Simulation summary

Q: What does HSE06 give for Mg4SiP4 (P-43m)?
A: The calculated band gap is 0.1 eV.

Q: What does HSE06 give for LaCrOTe2 (Pnma)?
A: The calculated band gap is 0.7 eV.

In experiments on NbB2 (AlB2 type, P6/mmm), the band gap is 0 eV (a metal, no gap).
Task: estimate the r2SCAN result for NbB2 (R-3m).
Answer: calculated band gap 0.0 eV

Task: estimate the optB86b-vdW result for TlOH·H2O (Cmc21, orthorhombic).
Answer: calculated band gap 3.0 eV

Task: estimate the HSE06 result for Fr2TiF6 (Fm-3m, cubic).
Answer: calculated band gap 7.4 eV

Q: What does r2SCAN give for Al3BP4O16 (I-4)?
A: The calculated band gap is 6.8 eV.

Q: What does r2SCAN give for SrAg3O4 (Pm-3n)?
A: The calculated band gap is 0.0 eV.

Q: What does HSEsol give for WICl3 (C2/m, monoclinic)?
A: The calculated band gap is 1.0 eV.